{"compound": "HfGa8In2EuF36", "space_group": "C2", "method": "r2SCAN meta-GGA", "ρ_calc [g/cm³]": 4.79, "ΔE vs. competing phases [meV/atom]": 52, "cohesive energy [eV/atom]": 4.46, "N(EF) [per eV per atom]": 0.15}
{"compound": "NaHS4", "space_group": "P-1", "method": "r2SCAN+rVV10", "ρ_calc [g/cm³]": 2.03, "cohesive energy [eV/atom]": 2.99}
{"compound": "CuBe2P2N5", "space_group": "Cmc21", "method": "r2SCAN+rVV10", "ρ_calc [g/cm³]": 4.18, "ΔE vs. competing phases [meV/atom]": 105, "cohesive energy [eV/atom]": 5.11}
{"compound": "BaAg", "space_group": "Pnma", "method": "r2SCAN meta-GGA", "ρ_calc [g/cm³]": 5.63, "ΔE vs. competing phases [meV/atom]": -21, "cohesive energy [eV/atom]": 2.72, "N(EF) [per eV per atom]": 0.67, "observed": "density = 5.68 g/cm³ (FeB type, X-ray diffraction)"}
{"compound": "Zr4Tl2C3", "space_group": "P-3m1", "method": "r2SCAN meta-GGA", "ρ_calc [g/cm³]": 8.73, "ΔE vs. competing phases [meV/atom]": 71, "cohesive energy [eV/atom]": 6.26, "N(EF) [per eV per atom]": 0.52}
{"compound": "zirconium ruthenium aluminum carbide ZrRu6AlC2", "space_group": "Fm-3m", "method": "HSE06 hybrid DFT", "ρ_calc [g/cm³]": 9.66, "ΔE vs. competing phases [meV/atom]": 63}
{"compound": "Sc2TiCO2", "space_group": "P63/mmc", "method": "r2SCAN meta-GGA", "ρ_calc [g/cm³]": 4.54, "ΔE vs. competing phases [meV/atom]": 281, "cohesive energy [eV/atom]": 6.59, "N(EF) [per eV per atom]": 0.04}
{"compound": "Ti2OsO6", "space_group": "P-421m", "method": "r2SCAN meta-GGA", "ρ_calc [g/cm³]": 6.67, "ΔE vs. competing phases [meV/atom]": 26, "cohesive energy [eV/atom]": 6.38}
{"compound": "SnPBr", "space_group": "I41/a", "method": "r2SCAN+rVV10", "ρ_calc [g/cm³]": 4.29, "ΔE vs. competing phases [meV/atom]": 68, "cohesive energy [eV/atom]": 3.21}
{"compound": "MgLiB15C3N12", "space_group": "R-3", "method": "r2SCAN meta-GGA", "ρ_calc [g/cm³]": 2.18, "cohesive energy [eV/atom]": 6.57}
{"compound": "CaLa3Ni4", "space_group": "P3m1", "method": "r2SCAN meta-GGA", "ρ_calc [g/cm³]": 5.52, "ΔE vs. competing phases [meV/atom]": 24, "cohesive energy [eV/atom]": 4.27, "N(EF) [per eV per atom]": 0.90}
{"compound": "AlSi6C7H", "space_group": "P-3m1", "method": "r2SCAN+rVV10", "ρ_calc [g/cm³]": 3.02, "ΔE vs. competing phases [meV/atom]": 65, "cohesive energy [eV/atom]": 6.17}
{"compound": "Ba2MgMoO6", "space_group": "Fm-3m", "method": "r2SCAN+U", "ρ_calc [g/cm³]": 6.14, "ΔE vs. competing phases [meV/atom]": -39}
{"compound": "barium zirconium titanium sulfide Ba2ZrTiS6", "space_group": "Cm", "method": "r2SCAN+rVV10", "ρ_calc [g/cm³]": 4.14, "ΔE vs. competing phases [meV/atom]": 43, "cohesive energy [eV/atom]": 5.39}
{"compound": "rubidium vanadium nitride RbVN2", "space_group": "C2/c", "method": "r2SCAN+rVV10", "ρ_calc [g/cm³]": 3.80, "ΔE vs. competing phases [meV/atom]": 28, "cohesive energy [eV/atom]": 4.80}
{"compound": "rock-salt MgS", "space_group": "Fm-3m", "method": "r2SCAN meta-GGA", "ρ_calc [g/cm³]": 2.66, "ΔE vs. competing phases [meV/atom]": -842, "cohesive energy [eV/atom]": 4.01, "observed": "density = 2.68 g/cm³ (cubic, theoretical density), cohesive energy = 739 kJ/mol (heats of formation)"}